DFT results

RPBE//rev-vdW-DF2 gives Ni(iPr-amd)2 adsorbed on Al/Ni-terminated NiAl(110) precovered with 21.9 Ni per nm² (1.64 nm² cell, iPr-amd: N,N'-diisopropylacetamidinate) (remark: the same calculation in rev-vdW-DF2 missed its lab check on clean surfaces; may include the slab's own magnetism; it binds differently on the clean surface) a change in E$_{ads}$ with respect to the pristine surface (positive = less strongly bound) of -1.47 eV.

HSE06 gives Sn on Y's site in cubic Y2O3 (space group Ia-3) (on the 8a site with 6 O neighbours at a mean 2.28 Å) (remark: a charge may not be stable; the carriers may be the host's own; a further charge may be stable; this method missed its lab check) a lowest value of q among the stable charge states of -3 e.

r²SCAN+rVV10 gives the reaction Si-O + NH3 → Si-NH2 + H-O of one molecule with one Si-O bond in porous organosilicate glass (SiCOH) with two methyl groups to three Si (modelled as Si27C18O45H54) (lowest found in a search over such bonds) (remark: this method missed its lab check on reaction energies; the glass is a bond-switching model) a reaction energy ΔE referenced to the isolated molecule and the bare glass, negative if favorable of 0.13 eV.

PBE0-D3(BJ) on r²SCAN+rVV10 geometries gives the reaction Hf-O + H2O → Hf-OH + H-O of one molecule with one Hf-O bond in amorphous-phase HfO$_2$ (lowest value found among bonds of this type) (remark: barely checked against measurements; a learned potential made the glass; probably about 0.2 eV too low, to judge by coupled cluster on molecules; the search is unsure in glasses with a metal; the molecule may have easier ways to react; the attacked bond doesn't fully break) a ΔE‡ (relative to the separated gas molecule and glass) of -0.99 eV.

r2SCAN predicts that a Ga atom (bonded to 4 O; 3.66 Å from the defect) at an O vacancy holding two H (charge +2; as one H on metal and a hydroxyl; the missing O was bonded to 1 In and 3 Zn; nearest metals Zn at 1.7 Å, Zn at 2.2 Å, Zn at 2.2 Å, In at 2.5 Å and Zn at 3.0 Å) in amorphous In-Ga-Zn oxide (In:Ga:Zn = 2:1:3) (remark: not checked against measurements; a learned potential made the glass; without the cell's charged background, about 0.2 eV higher per unit of positive charge; with the core hole its sign may differ) has a Ga 1s XPS binding energy shift (initial-state approximation) referenced to the mean of all Ga sites in the defect-free film of 0.24 eV and an initial-state Ga 1s core-level binding energy shift relative to the same atom in the defect-free structure of 0.04 eV.

r²SCAN+rVV10 predicts that a single H adatom on bare TiN(111), ending in Ti (remark: this method missed its lab check on barriers; the program warned about an electronic state; the slab's magnetism may be an artefact) has an adatom migration barrier for hopping in the most favorable direction of 0.395 eV.

HSE06 gives H on O's site in a stack of orthorhombic Hf0.5Zr0.5O2 between W(001) electrodes with 6.0 more O per nm² (interface 1, 1.2 Å from the electrode's outermost plane, site bonded to 1 W and 2 Zr, 7.5×10¹³ /cm²) (remark: one site in one model; the defect moves or rebonds away from this site; includes another atom's leaving its site) a number of electrons donated to the metal gate by the defect, Bader partitioning of 0.49 and a Q$_{Bader}$(H) of -0.51 e.

ωB97M-V/C-PCM//B3LYP-D4 with no outer waters gives the reaction of [NbO(OH)3(H2O)2] with H3PO4 in water to give [NbO(H2PO4)(OH)2(H2O)2] and H2O (ligand, in any protonation state: phosphate) (remark: not checked against measurements, and ωB97M-V/SMD's mean absolute error on binding constants is 8.1 log units) a log10(K$_{eq}$) at T = 25 °C of 5.8.